- V5B12(01-15) (space group R-3m): r2SCAN work function 5.06 eV
- LiPtZn2 (space group Fm-3m), (111) surface: r2SCAN+rVV10 work function 3.39 eV
- MoP2S(101) (space group P-1): r2SCAN work function 5.05 eV
- Ta3Pd6Hg2(001) (space group Immm): r2SCAN+rVV10 work function 4.28 eV
- TaMoSe(001) (space group P4/nmm): r2SCAN+rVV10 work function 3.83 eV
- MgPtCdGa (space group P-3m1), (0001) surface: r2SCAN work function 3.64 eV
- Sm2ReBC(010) (space group Pnma): r2SCAN work function 3.45 eV
- Nb9As4S8(0001) (space group P-62m): r2SCAN work function 5.73 eV
- Li8Sr(001) (space group I4/mmm): r2SCAN work function 2.77 eV
- Ta3O(310) (space group C2/m): r2SCAN work function 4.56 eV
- MgHfS2 (space group P63/mmc), (10-10) surface: r2SCAN work function 3.01 eV
- MgTiGa2B3(0001) (space group R-3m): r2SCAN work function 4.54 eV